Simulation summary

With r²SCAN, we obtain for a Zn atom (bonded to 4 O; 2.58 Å from the defect) at an O vacancy holding two H (charge +2; as one H on metal and a hydroxyl; the missing O was bonded to 2 Ga and 1 Zn; nearest metals Ga at 1.7 Å, Zn at 2.0 Å, Ga at 2.9 Å, Zn at 3.0 Å and Ga at 3.3 Å) in amorphous ternary oxide containing gallium and zinc in a mole ratio of 1 to 5 (remark: such values missed their lab check; a learned potential made the glass) a quadrupole coupling C_Q of ⁶⁷Zn of 16.8 MHz and a field-gradient asymmetry η of 0.71. With LAK on r2SCAN geometries, we obtain for a Zn atom (bonded to 3 O; 3.98 Å from the defect) at an O vacancy holding two H (charge 0; as two H on metals; the missing O was bonded to 1 Ga and 3 Zn; nearest metals Ga at 1.6 Å, Zn at 2.1 Å, Zn at 2.2 Å, Zn at 2.7 Å and Zn at 3.4 Å) in amorphous In-Ga-Zn oxide (In:Ga:Zn = 1:3:6) (remark: such values missed their lab check; a learned potential made the glass) a quadrupole coupling C_Q of ⁶⁷Zn of 61.0 MHz. Calculations on a Zn atom (bonded to 3 O; to 4 O without the defect; 2.45 Å from the defect) at interstitial H (charge +1; as a hydroxyl; nearest metals Zn at 2.5 Å, In at 2.6 Å, In at 2.6 Å, In at 2.7 Å and In at 3.1 Å) in amorphous In-Zn oxide (In:Zn = 1:1) with r²SCAN (remark: such values missed their lab check; a learned potential made the glass; includes a lasting rearrangement of the glass) yield a quadrupole coupling C_Q of ⁶⁷Zn of 57.6 MHz and a field-gradient asymmetry η of 0.10. With LAK on r2SCAN geometries, we obtain for a Zn atom (bonded to 4 O; 3.74 Å from the defect) at an O vacancy (charge +2; the missing O was bonded to 3 Zn; nearest metals Zn at 1.8 Å, Zn at 1.9 Å, Ga at 3.0 Å, Ga at 3.1 Å and Ga at 3.2 Å) in amorphous ternary oxide containing gallium and zinc in a mole ratio of 1 to 2 (remark: such values missed their lab check; a learned potential made the glass; includes a lasting rearrangement of the glass) a quadrupole coupling C_Q of ⁶⁷Zn of 37.7 MHz. With LAK on r2SCAN geometries, we obtain for a Zn atom (bonded to 4 O; 3.75 Å from the defect) at interstitial H (charge -1; as H on metal; nearest metals Zn at 1.6 Å, Zn at 1.7 Å, Zn at 2.8 Å, Zn at 3.1 Å and Zn at 3.2 Å) in amorphous ternary oxide containing indium and zinc in a mole ratio of 1 to 3 (remark: such values missed their lab check; a learned potential made the glass; usually not the lowest form at this charge; includes a lasting rearrangement of the glass) a quadrupole coupling C_Q of ⁶⁷Zn of 21.0 MHz. With HSE06 on r2SCAN geometries, we obtain for a Zn atom (bonded to 4 O; 3.68 Å from the defect) at interstitial H (charge -1; as H on metal; nearest metals In at 1.8 Å, Zn at 2.7 Å, In at 2.8 Å, Zn at 2.9 Å and Zn at 2.9 Å) in amorphous ternary oxide containing indium and zinc in a mole ratio of 1 to 5 (remark: such values missed their lab check; a learned potential made the glass; usually not the lowest form at this charge; includes a lasting rearrangement of the glass; the sign means little, as η is near 1) a quadrupole coupling C_Q of ⁶⁷Zn of 7.1 MHz. Calculations on a Zn atom (bonded to 5 O at 1.98 to 2.21 Å) in amorphous ternary oxide containing indium and zinc in a mole ratio of 1 to 2 (quenched, defect-free, sample ID 6) with HSE06 on r2SCAN geometries (remark: such values missed their lab check; a learned potential made the glass) yield a quadrupole coupling C_Q of ⁶⁷Zn of 12.5 MHz. Calculations on a Zn atom (bonded to 4 O at 1.89 to 2.12 Å) in amorphous ternary oxide containing indium and zinc in a mole ratio of 2 to 1 (quenched, defect-free, sample ID 6) with HSE06 on r2SCAN geometries (remark: such values missed their lab check; a learned potential made the glass) yield a quadrupole coupling C_Q of ⁶⁷Zn of -31.6 MHz.